Calculated properties

compound & symmetry & case & method & remark & result \\
\hline
γ-TiCu & - & r2SCAN lattice parameters and atomic positions & r²SCAN & - & ρ₀λ product along a (constant mean free path approximation) 9.80 ×10⁻¹⁶ Ω m²; ρ₀λ product along c (constant mean free path approximation) 16.0 ×10⁻¹⁶ Ω m²; resistivity-mean free path product ρλ in the constant-λ approximation (from the orientationally averaged conductivity) 11.3 ×10⁻¹⁶ Ω m² \\
L1₁-ordered PtCu & - & - & HSE06 & not checked against measurements & ρ₀λ product along a (constant mean free path approximation) 6.85 ×10⁻¹⁶ Ω m²; ρ₀λ product along c (constant mean free path approximation) 15.7 ×10⁻¹⁶ Ω m²; directionally averaged resistivity–mean free path product, constant-λ approximation 8.43 ×10⁻¹⁶ Ω m² \\
hexagonal YPdAl & P-62m & r2SCAN structure & r2SCAN + SOC & - & ρ₀λ product along a (constant mean free path approximation) 19.6 ×10⁻¹⁶ Ω m²; ρ₀λ product along c (constant mean free path approximation) 8.11 ×10⁻¹⁶ Ω m²; resistivity-mean free path product ρλ in the constant-λ approximation (from the orientationally averaged conductivity) 13.3 ×10⁻¹⁶ Ω m² \\
Mg3TiNi2 & Fd-3m, no. 227 & r2SCAN lattice parameters and atomic positions & LAK & - & ρ₀λ product (constant mean free path approximation) 22.5 ×10⁻¹⁶ Ω m² \\
A15 V3Ir & - & r2SCAN lattice parameters and atomic positions & r2SCAN + SOC & - & ρ₀λ product (constant mean free path approximation) 14.4 ×10⁻¹⁶ Ω m² \\
RhTe & P63/mmc & - & HSE06 & not checked against measurements & ρ₀λ product along a (constant mean free path approximation) 14.8 ×10⁻¹⁶ Ω m²; ρ₀λ product along c (constant mean free path approximation) 7.61 ×10⁻¹⁶ Ω m²; directionally averaged resistivity–mean free path product, constant-λ approximation 11.3 ×10⁻¹⁶ Ω m² \\
MnP-type RhSb & - & relaxed using the r2SCAN functional, b the shortest axis and c the longest & HSE06 & - & ρ₀λ product along a (constant mean free path approximation) 21.4 ×10⁻¹⁶ Ω m²; ρ₀λ product along b (constant mean free path approximation) 18.7 ×10⁻¹⁶ Ω m²; ρ₀λ product along c (constant mean free path approximation) 21.8 ×10⁻¹⁶ Ω m²; resistivity-mean free path product ρλ in the constant-λ approximation (from the orientationally averaged conductivity) 20.5 ×10⁻¹⁶ Ω m² \\
Nb2GaC MAX phase & P63/mmc & r2SCAN structure & PBEsol & - & ρ₀λ product along a (constant mean free path approximation) 11.0 ×10⁻¹⁶ Ω m²; ρ₀λ product along c (constant mean free path approximation) 22.1 ×10⁻¹⁶ Ω m²; resistivity-mean free path product ρλ in the constant-λ approximation (from the orientationally averaged conductivity) 13.2 ×10⁻¹⁶ Ω m² \\
antiperovskite Y3InC & - & r2SCAN lattice parameters and atomic positions & r²SCAN & its Fermi surface is small, so slight doping could change this greatly & ρ₀λ product (constant mean free path approximation) 270 ×10⁻¹⁶ Ω m² \\
TaNiTe2 & Pmna, no. 53 & r2SCAN-relaxed structure, c < b < a & r2SCAN + SOC & without dispersion, so weakly bound layers or chains may lie too far apart & ρ₀λ product along a (constant mean free path approximation) 86.5 ×10⁻¹⁶ Ω m²; ρ₀λ product along b (constant mean free path approximation) 111 ×10⁻¹⁶ Ω m²; ρ₀λ product along c (constant mean free path approximation) 19.6 ×10⁻¹⁶ Ω m²; resistivity-mean free path product ρλ in the constant-λ approximation (from the orientationally averaged conductivity) 41.9 ×10⁻¹⁶ Ω m² \\
Li2PdAl & F-43m & - & PBEsol & not checked against measurements & ρ₀λ product (constant mean free path approximation) 8.17 ×10⁻¹⁶ Ω m² \\
L21 Cu2HfAl & - & - & LAK & not checked against measurements & ρ₀λ product (constant mean free path approximation) 11.9 ×10⁻¹⁶ Ω m² \\
Heusler Ni2ZrIn & - & r2SCAN lattice parameters and atomic positions & r²SCAN & - & ρ₀λ product (constant mean free path approximation) 10.6 ×10⁻¹⁶ Ω m² \\
PdAsS & P213 & r2SCAN structure & r²SCAN & - & ρ₀λ product (constant mean free path approximation) 21.4 ×10⁻¹⁶ Ω m² \\
ZrNiGa & P-62m, no. 189 & r2SCAN lattice parameters and atomic positions & HSE06 & - & ρ₀λ product along a (constant mean free path approximation) 244 ×10⁻¹⁶ Ω m²; ρ₀λ product along c (constant mean free path approximation) 9.03 ×10⁻¹⁶ Ω m²; resistivity-mean free path product ρλ in the constant-λ approximation (from the orientationally averaged conductivity) 25.2 ×10⁻¹⁶ Ω m² \\
YAu2Si2 & I4/mmm, no. 139 & - & r²SCAN & not checked against measurements & ρ₀λ product along a (constant mean free path approximation) 18.2 ×10⁻¹⁶ Ω m²; ρ₀λ product along c (constant mean free path approximation) 15.5 ×10⁻¹⁶ Ω m²; directionally averaged resistivity–mean free path product, constant-λ approximation 17.2 ×10⁻¹⁶ Ω m² \\
Ca3Hg2 & P4/mbm, no. 127 & r2SCAN lattice parameters and atomic positions & LAK & - & ρ₀λ product along a (constant mean free path approximation) 17.4 ×10⁻¹⁶ Ω m²; ρ₀λ product along c (constant mean free path approximation) 15.0 ×10⁻¹⁶ Ω m²; resistivity-mean free path product ρλ in the constant-λ approximation (from the orientationally averaged conductivity) 16.5 ×10⁻¹⁶ Ω m² \\
B20 PtAl & - & r2SCAN lattice parameters and atomic positions & HSE06 & - & ρ₀λ product (constant mean free path approximation) 39.0 ×10⁻¹⁶ Ω m² \\
antiperovskite La3InN & Pm-3m, no. 221 & r2SCAN lattice parameters and atomic positions & r²SCAN & without dispersion, so weakly bound layers or chains may lie too far apart & ρ₀λ product (constant mean free path approximation) 24.7 ×10⁻¹⁶ Ω m² \\
NbReSi & P-62m & r2SCAN structure & PBEsol & - & ρ₀λ product along a (constant mean free path approximation) 25.5 ×10⁻¹⁶ Ω m²; ρ₀λ product along c (constant mean free path approximation) 11.0 ×10⁻¹⁶ Ω m²; resistivity-mean free path product ρλ in the constant-λ approximation (from the orientationally averaged conductivity) 17.7 ×10⁻¹⁶ Ω m² \\
cubic rhenium(VI) oxide & - & r2SCAN lattice parameters and atomic positions & r2SCAN + SOC & - & ρ₀λ product (constant mean free path approximation) 13.4 ×10⁻¹⁶ Ω m² \\
monoclinic Nb6C5 & C2/m, no. 12 & crystal structure from r2SCAN, cell edges c, a, b in order of increasing length & LAK & - & resistivity-mean free path product ρλ in the constant-λ approximation (from the orientationally averaged conductivity) 16.5 ×10⁻¹⁶ Ω m² \\
LaRhGe2 & Cmcm & r2SCAN structure, axes c < a < b & r²SCAN & - & ρ₀λ product along a (constant mean free path approximation) 12.4 ×10⁻¹⁶ Ω m²; ρ₀λ product along b (constant mean free path approximation) 43.3 ×10⁻¹⁶ Ω m²; ρ₀λ product along c (constant mean free path approximation) 10.2 ×10⁻¹⁶ Ω m²; resistivity-mean free path product ρλ in the constant-λ approximation (from the orientationally averaged conductivity) 14.9 ×10⁻¹⁶ Ω m² \\
LuOs2Si2 & I4/mmm, no. 139 & - & TASK & not checked against measurements & ρ₀λ product along a (constant mean free path approximation) 13.2 ×10⁻¹⁶ Ω m²; ρ₀λ product along c (constant mean free path approximation) 9.96 ×10⁻¹⁶ Ω m²; directionally averaged resistivity–mean free path product, constant-λ approximation 11.9 ×10⁻¹⁶ Ω m² \\
CaAg & Cmcm, no. 63 & - & r²SCAN & not checked against measurements & ρ₀λ product along a (constant mean free path approximation) 17.7 ×10⁻¹⁶ Ω m²; ρ₀λ product along b (constant mean free path approximation) 15.5 ×10⁻¹⁶ Ω m²; ρ₀λ product along c (constant mean free path approximation) 10.1 ×10⁻¹⁶ Ω m²; directionally averaged resistivity–mean free path product, constant-λ approximation 13.6 ×10⁻¹⁶ Ω m² \\
Y3Ge4 & Cmcm, no. 63 & structure optimized with r2SCAN, axes chosen so that c > b > a & LAK & - & ρ₀λ product along a (constant mean free path approximation) 24.5 ×10⁻¹⁶ Ω m²; ρ₀λ product along b (constant mean free path approximation) 39.1 ×10⁻¹⁶ Ω m²; ρ₀λ product along c (constant mean free path approximation) 26.6 ×10⁻¹⁶ Ω m²; resistivity-mean free path product ρλ in the constant-λ approximation (from the orientationally averaged conductivity) 28.8 ×10⁻¹⁶ Ω m² \\
ditungsten nitride & I41/amd, no. 141 & r2SCAN lattice parameters and atomic positions & PBEsol & the lattice has imaginary phonons at 295 K in one or more functionals & ρ₀λ product along a (constant mean free path approximation) 7.89 ×10⁻¹⁶ Ω m²; ρ₀λ product along c (constant mean free path approximation) 10.3 ×10⁻¹⁶ Ω m²; resistivity-mean free path product ρλ in the constant-λ approximation (from the orientationally averaged conductivity) 8.55 ×10⁻¹⁶ Ω m² \\
Zr2Ni7 & C2/m, no. 12 & after r2SCAN structural relaxation, unit cell with a < c < b & LAK & - & resistivity-mean free path product ρλ in the constant-λ approximation (from the orientationally averaged conductivity) 12.9 ×10⁻¹⁶ Ω m² \\
NbPdSi & Pnma, no. 62 & relaxed using the r2SCAN functional, b the shortest axis and c the longest & PBEsol & - & ρ₀λ product along a (constant mean free path approximation) 18.8 ×10⁻¹⁶ Ω m²; ρ₀λ product along b (constant mean free path approximation) 20.1 ×10⁻¹⁶ Ω m²; ρ₀λ product along c (constant mean free path approximation) 17.5 ×10⁻¹⁶ Ω m²; resistivity-mean free path product ρλ in the constant-λ approximation (from the orientationally averaged conductivity) 18.7 ×10⁻¹⁶ Ω m² \\
Ti2AlN & P63/mmc & - & LAK & not checked against measurements & ρ₀λ product along a (constant mean free path approximation) 13.2 ×10⁻¹⁶ Ω m²; ρ₀λ product along c (constant mean free path approximation) 14.5 ×10⁻¹⁶ Ω m²; directionally averaged resistivity–mean free path product, constant-λ approximation 13.6 ×10⁻¹⁶ Ω m² \\
HfCuSi & Pnma, no. 62 & relaxed using the r2SCAN functional, b the shortest axis and c the longest & LAK & - & ρ₀λ product along a (constant mean free path approximation) 13.7 ×10⁻¹⁶ Ω m²; ρ₀λ product along b (constant mean free path approximation) 21.3 ×10⁻¹⁶ Ω m²; ρ₀λ product along c (constant mean free path approximation) 23.3 ×10⁻¹⁶ Ω m²; resistivity-mean free path product ρλ in the constant-λ approximation (from the orientationally averaged conductivity) 18.4 ×10⁻¹⁶ Ω m² \\
LuGa3 & Pm-3m & - & HSE06 & not checked against measurements & ρ₀λ product (constant mean free path approximation) 9.11 ×10⁻¹⁶ Ω m² \\